According to DFT-LDA, the (110) surface plane of CsNa$_2$Bi (Fm$\bar{3}$m) (8.6 Å film) has a γ$_{surf}$ of 0.4 J m-2.
According to MACE-MPA-0 (machine-learned potential), WFePt$_2$ (P4/mmm) has a Hill shear modulus of 127.3 GPa, a VRH Young's modulus of 328.8 GPa, a C11 of 460.8 GPa, a C12 of 154.3 GPa, a C13 of 176.4 GPa and a C33 of 427.1 GPa.
According to r2SCAN meta-GGA, a neutral sulfur-on-tellurium antisite (S$_\text{Te}$) (next to 2 Nb and 1 W) in a sheet of NbWS$_2$Te$_2$ (36-atom cell) has an electronic density of states near the Fermi level (within about 0.4 eV) of 0.475 states/eV per atom.
According to DFT (PBEsol), Ba$_2$RuRhGe$_2$ (P$\bar{4}$m2) (remark: doubtful) has a unit-cell edge length c of 8.294 Å.